Simulation summary

With r2SCAN+rVV10, we obtain for a gain peak (mostly the O-H stretch of hydrogen-bonded OH bonded to Mo) in the infrared difference spectrum (after less before, reacting groups only, field normal to the surface, 20 cm-1 line width) of the step O-MoCl3(OH)* + H2O → O-MoCl2(OH)2* + HCl (earlier: MoCl5 binds at O-H and loses Cl as HCl, then H2O replaces the grafted group's Cl with OH, releasing HCl) on α-cristobalite SiO2(101) with a single-silanol density of 4.9 nm⁻² (lateral cell size 1.6 nm²) (remark: such values missed their lab check in r2SCAN+rVV10; the product may have lower forms) a harmonic normal-mode frequency of 3157 1/cm.
Calculations on the band of the antisymmetric Si-Cl stretch of Cl bonded to Si (2 modes per cell) at the reacting site after the step SiHCl3(g) → SiCl3* + H* (at the two atoms of one dimer (bare Ge and bare Ge)) on clean Si(001)-2×1 (2.4 nm² cell) with r2SCAN+rVV10 (remark: the product may have lower forms) yield a harmonic vibrational frequency (intensity-weighted average) of 567 1/cm and a ν̃_harm with H replaced by ²H of 567 1/cm.
With hybrid DFT (HSE06), we obtain for Al at a substitutional site next to Sb at a substitutional site (Al(Ge)–Sb(Ge)) in Ge (at the measured lattice, charge 0, C3v symmetry, local vibrational mode: the highest of 2, 2-fold degenerate) a harmonic frequency calculated in the 64-atom host supercell with one k-point of 401 1/cm.
With RPBE at r2SCAN's lattice, we obtain for Si-site P next to a vacancy on the Si sublattice (P(Si)–V(Si)) in zircon (ZrSiO4) (charge -3, Cs symmetry, local vibrational mode: the only one) (remark: its lab check passed, but had no case like this; may lie within the host's longitudinal optical band) a mode frequency (harmonic) of 1119 1/cm.
With DFT (r2SCAN), we obtain for Y-site Ge next to Y-site Si (Ge(Y)–Si(Y)) in cubic Y2O3 (charge +2, C1 symmetry, further mode above the host's phonon bands: the 3rd highest of 3, largest on an O with 1 Ge, 3 Y and 4 O as neighbours) a mode frequency (harmonic) of 646 1/cm.
With r2SCAN+rVV10, we obtain for the band of the C-C stretch of CH bonded to two C and Ru (mixed with the bend of CH bonded to two C and Ru; the higher in wavenumber of 2 such; 2 modes per cell) at the reacting site after the step RuCp2 → Ru(C5H5)* + C5H5* on Ir(111), with a quarter layer of O in fcc hollows (2×2) (lateral cell size 1.0 nm²) (remark: such values missed their lab check in r2SCAN+rVV10; the product may have lower forms) a harmonic vibrational frequency (intensity-weighted average) of 1372 1/cm and a ν̃_harm with H replaced by ²H of 1344 1/cm.
With rev-vdW-DF2, we obtain for the band of the W-F stretch of F bonded to W (one mode per cell) at the reacting site after the step WF6 → WF5* + F* on bare Mo(110) (1.1 nm² cell) (remark: such values missed their lab check in r2SCAN+rVV10; the product may have lower forms) a harmonic normal-mode frequency of 594 1/cm.
Calculations on the band of the bend of CH bonded to two C and Ru (the 5th highest in wavenumber of 6 such; one mode per cell) at the reacting site before the step C5H5* → C5H4* + H* (earlier: Cp is adsorbed alone) on bare Ru(0001) (1.0 nm² cell) with rev-vdW-DF2 (remark: such values missed their lab check in r2SCAN+rVV10) yield a harmonic normal-mode frequency of 862 1/cm.
Calculations on the band of the wag of CH2 bonded to two C (mixed with the bend of CH bonded to two C and Ru; C-C stretch of CH bonded to two C and Ru; one mode per cell) at the reacting site after the step N-H* + Ru(EtCp)(dmpd) → N-Ru(EtCp)* + Hdmpd (dmpd = 2,4-dimethylpentadienyl) on β-Si3N4(0001) surface terminated with 6.0 NH2 and 6.0 NH per nm² (lateral cell size 1.5 nm²) with r2SCAN+rVV10 (remark: such values missed their lab check in r2SCAN+rVV10; the product may have lower forms) yield a harmonic normal-mode frequency of 1333 1/cm.
With DFT-PBEsol, we obtain for the band of the O-H stretch of hydrogen-bonded OH bonded to two Al (the lower in wavenumber of 2 such; one mode per cell) at the reacting site after the step O-H* + MoOCl4 → O-MoOCl3* + HCl on hydroxylated α-Al2O3(0001), with 15.3 bridging OH per nm² (1.4 nm² cell) (remark: such values missed their lab check in r2SCAN+rVV10; the product may have lower forms) a harmonic normal-mode frequency of 3379 1/cm.
Calculations on the band of the symmetric C-H stretch of CH3 bonded to N (2 modes per cell) at the reacting site after the step SiMe3(NMe2) → SiMe3* + NMe2* on Cu(110) with no preadsorbed species (lateral cell size 1.1 nm²) with DFT-PBEsol (remark: such values missed their lab check in r2SCAN+rVV10; the product may have lower forms) yield a harmonic vibrational frequency (intensity-weighted average) of 2847 1/cm.
With DFT-PBEsol, we obtain for the band of the rock of CH3 bonded to C (mixed with the twist of CH2 bonded to C and Zn; the lower in wavenumber of 2 such; 2 modes per cell) at the reacting site after the step O-H* + ZnEt2 → O-ZnEt* + C2H6 on hydroxylated monoclinic HfO2(-111), with 2.3 terminal OH and 2.3 bridging OH per nm² (1.3 nm² cell) (remark: such values missed their lab check in r2SCAN+rVV10; the product may have lower forms) a harmonic vibrational frequency (intensity-weighted average) of 907 1/cm.
Calculations on Ge-site Hf next to Ge-site Si (Hf(Ge)–Si(Ge)) in alpha-quartz GeO2 (charge 0, C1 symmetry, local vibrational mode: the 5th highest of 9, in a phonon gap) with DFT (r2SCAN) (remark: its lab check passed, but had no case like this) yield a mode frequency (harmonic) of 677 1/cm, a wavenumber ν̃ in the harmonic approximation (Si-30 replacing Si-28 on the defect's Si site) of 669 1/cm and an ω_harm (¹⁶O→¹⁸O, one O at 1.62 Å from defect Si) of 669 1/cm.
With HSE06 at r2SCAN's lattice, we obtain for Hf-site Al next to Hf-site Si (Al(Hf)–Si(Hf)) in ZrHfO4 (space group Pc, monoclinic) (polar orthorhombic phase, Hf and Zr in alternate (001) planes, charge -1, C1 symmetry, local vibrational mode: the 2nd highest of 3, mainly a stretch of O-Si) (remark: its lab check passed, but had no case like this) a mode frequency (harmonic) of 897 1/cm.
With HSE06 at r2SCAN's lattice, we obtain for Ga-site Ge next to O-site N (Ge(Ga)–N(O)) in β-Ga2O3 (charge 0, at a 4-fold site of Ga and a 4-fold site of O, Cs symmetry, local vibrational mode: the only one, mainly a stretch of Ge-N) (remark: its lab check passed, but had no case like this) a mode frequency (harmonic) of 873 1/cm.
With PBEsol at r2SCAN's lattice, we obtain for Mg on Ga's site next to O on P's site in zinc-blende GaP (space group F-43m) (charge -2, Cs symmetry, local vibrational mode: the highest of 4) a harmonic frequency calculated in the 64-atom host supercell with one k-point of 521 1/cm.
Calculations on the band of the Ga-O stretch of OH bonded to Ga (mixed with the rock of CH3 bonded to Ga; the higher in wavenumber of 2 such; one mode per cell) at the reacting site before the step O-GaMe2* + H2O → O-GaMe(OH)* + CH4 (earlier: GaMe3 binds at O-H and loses Me as CH4) on amorphous InGaZnO4 with 6.9 OH/nm² (lateral cell size 1.2 nm²) with DFT-PBEsol (remark: such values missed their lab check in r2SCAN+rVV10; one small patch, and a learned potential made the glass; noisy force constants) yield a harmonic normal-mode frequency of 675 1/cm.
With PBEsol at r2SCAN's lattice, we obtain for Ge at a substitutional site next to a C self-interstitial (Ge(C)–C(i)) in C (space group Fd-3m, cubic) (charge -1, Cs symmetry, local vibrational mode: the highest of 5 found about its light atoms, mainly a stretch of C-C) (remark: the defect has a further local mode, which wasn't calculated) a mode frequency (harmonic) of 1822 1/cm.
Calculations on Al-site B next to Al-site Mg (B(Al)–Mg(Al)) in AlN (charge 0, Cs symmetry, local vibrational mode: the 3rd highest of 3, mostly of atoms other than the defect's B, in a phonon gap) with RPBE at r2SCAN's lattice (remark: its lab check passed, but had no case like this) yield a mode frequency (harmonic) of 601 1/cm.
Calculations on P on N's site next to interstitial N in wurtzite GaN (space group P63mc) (charge 0, Cs symmetry, local vibrational mode: the 3rd highest of 4, shared by the defect's N and P, in a phonon gap) with HSE06 at r2SCAN's lattice (remark: its lab check passed, but had no case like this) yield a mode frequency (harmonic) of 392 1/cm.
Calculations on Si-site B next to a C-on-Si antisite defect (B(Si)–C(Si)) in 4H-SiC (4H polytype, charge 0, C1 symmetry, local vibrational mode: the 2nd highest of 5 found about its light atoms, mostly of atoms other than the defect's C and B, in a phonon gap) with HSE06 at r2SCAN's lattice (remark: its lab check passed, but had no case like this; further local modes may be missing) yield a mode frequency (harmonic) of 715 1/cm.
With RPBE at r2SCAN's lattice, we obtain for Ga-site Be next to a vacancy on the Sb sublattice (Be(Ga)–V(Sb)) in GaSb (charge +2, C3v symmetry, local vibrational mode: the 2nd highest of 2) a harmonic frequency calculated in the 64-atom host supercell with one k-point of 258 1/cm.
With DFT-PBEsol, we obtain for the band of the up-and-down vibration of H bonded to three Rh (one mode per cell) at the reacting site before the step OMe* + H* → MeOH (earlier: MeOH dissociates at a bond to H) on Rh(111) with no preadsorbed species (lateral cell size 1.0 nm²) (remark: such values missed their lab check in r2SCAN+rVV10) a harmonic normal-mode frequency of 1149 1/cm.